Task: estimate the PBEsol on HSE06 geometries result for a zirconium–oxygen defect pair (Zr_La–O_i) in hexagonal lanthanum sesquioxide (q = 0, S = 1/2, approximate Cs symmetry) (remark: this charge is never the stable one).
Answer: net spin on all the La atoms 0.01 electrons, net spin on all the O atoms 0.99 electrons and net spin on all the Zr atoms 0.00 electrons

Q: What does r²SCAN+rVV10 give for the reaction Si-O + CH3OH → Si-OCH3 + H-O of one molecule with one Si-O bond in Si32P4O74 model of phosphosilicate glass with one phosphorus atom per eight silicon atoms (site-averaged over 3 representative bonds) (remark: this method missed its lab check on reaction energies; the glass is a bond-switching model)?
A: The reaction energy (from the free gas and the empty glass, negative if favourable) is 0.57 eV.

Q: What does PBEsol ΔSCF on r²SCAN+rVV10 geometries give for an F atom (bonded to B; accepting an H bond from N; one of 2 alike) of intact adsorbed BF3 on OH/NH-terminated β-Si3N4(0001) with 6.0 OH nm⁻² and 6.0 NH nm⁻² (coverage = 0.67/nm2) (remark: not checked against measurements; the surface is metastable, as it has a lower form; a bond of the surface opens)?
A: The core-level F 1s binding-energy shift (relative to F bonded to B in gaseous BF3) is -4.14 eV.

Q: What does PBE0-D3(BJ) on r²SCAN+rVV10 geometries give for one Kr atom in glassy Y2Si2O7 (site of lowest insertion energy in one supercell, nearest atom of the unperturbed glass 2.43 Å from its center, tightest contact Kr–O 2.86 Å) (remark: not checked against measurements; a learned potential made the glass; bonds of the glass change)?
A: The solution energy (from the free gas, negative if bound) is 0.85 eV.

Task: estimate the DFT-r2SCAN result for interstitial P in β-MoSi2 (P6222).
Answer: distance from the P atom to its nearest neighbour, Si (charge +3) 2.15 Å and distance from the P atom to its nearest neighbour, Si (charge +1) 2.03 Å

Task: estimate the DFT-PBEsol result for the band of the Zr-O stretch of O bonded to Hf and Zr (mixed with the Hf-O stretch of O bonded to Hf and Zr; one mode per cell) at the reacting site after the step Hf-O-H* + ZrCl4 → Hf-O-ZrCl3* + HCl (earlier: HfCl4 binds at O-H and loses Cl as HCl, then H2O replaces the grafted group's Cl with OH, releasing HCl (three times)) on α-cristobalite SiO2(101) with 4.9 single silanols per nm² (1.6 nm² cell) (remark: the product may have lower forms).
Answer: mean length of the stretching bonds 1.944 Å

Q: What does r²SCAN on r²SCAN+rVV10 geometries give for a Hf atom (in C12H35HfN4; bonded to 4 N, and to O of the surface) of reacted Hf(NEtMe)4 (turned into C12H35HfN4 (with H3 from the slab, on O)) on fully oxygen-covered TiN(111), with the O adatoms extending the N sublattice and a third of them carrying H (coverage = 0.62/nm2) (remark: an idealized termination; other products may be lower)?
A: The Bader charge of Hf (ground state) is 2.46 e, the Bader charge of Hf (with the core hole, counting its charge) is 2.20 e and the adsorbate's gain of Bader electrons with the core hole (which overstates the charge transfer) is 1.06.

Q: What does r²SCAN+rVV10 give for the band of the S-H stretch of weakly hydrogen-bonded SH bonded to Zn (one mode per cell) on H2S-covered zinc-blende ZnS(110) (one molecule per topmost Zn, degree of dissociation into SH and H equal to 1/3) (computational cell 1.2 nm² in area)?
A: The mean length of the stretching bonds is 1.349 Å, the Cartesian force constant between the bond's two atoms (along the bond) is 23.6 eV/Å² and the hydrogen-bond length from H to S is 2.54 Å.

Q: What does rev-vdW-DF2 give for the reaction Zr(CH3O)(MeCp)2* → Zr(CH3O)(MeCp)* + (MeCp)* on Al-terminated D023-ZrAl3(110) (remark: this method puts whole depositions too far uphill)?
A: The reaction energy (each species adsorbed separately) is -0.26 eV.

Task: estimate the PBEsol on rescaled r²SCAN geometries result for interstitial H paired with interstitial N in iridium (Fm-3m) (supercell size: 108 sites) (remark: not checked against measurements; only an order of magnitude, with no vibrational entropy).
Answer: log10 of the equilibrium pairing constant (the pairs' concentration over the product of the lone atoms', all per host atom, in dilute solution at 100 °C) 1.4 and log10 of the equilibrium pairing constant (the pairs' concentration over the product of the lone atoms', all per host atom, in dilute solution at 400 °C) 1.3

Q: What does r²SCAN+rVV10 give for the band of the bend of CH bonded to two C and Ru (mixed with the C-C stretch of CH bonded to two C and Ru; the 4th highest in wavenumber of 6 such; 2 modes per cell) at the reacting site after the step RuCp2 → Ru(C5H5)* + C5H5* on clean Al(111) (computational cell 1.1 nm² in area) (remark: not checked against measurements; the product may have lower forms)?
A: The infrared intensity (per cell, field normal to the surface) is 0.1 km/mol.

Task: estimate the r²SCAN+rVV10 result for the reaction Ga(CH3)3(g) → Ga(CH3)2* + CH3* (dissociative adsorption; Ga(CH3)2 goes to the As atom and CH3 to the Ga atom) at two bonded surface atoms (bare Ga and bare As) on clean (110) surface of GaAs strained in-plane by −3.0% (slab model with a 1.27 nm² lateral cell) (remark: not checked against measurements).
Answer: adsorption energy before reaction (negative if bound) -0.95 eV and reaction energy (from the separated reactants to the product) -1.33 eV